Calculations on NbWMo2S8 in P-6m2 with optB88-vdW yield an elastic modulus C33 of 61.43 GPa, an elastic modulus C44 of 12.79 GPa and a highest phonon frequency at q = 0 for the cell used in the calculation of 446.8 1/cm.